First-principles data

| formula | space group | method | density ρ [g cm⁻³] | decomposition energy (negative if stable) [meV per atom] | E_coh per atom [eV atom⁻¹] |
|---|---|---|---|---|---|
| orthorhombic MgSe2Sn | Pnma | r2SCAN+rVV10 | 4.64 | 57 | 3.57 |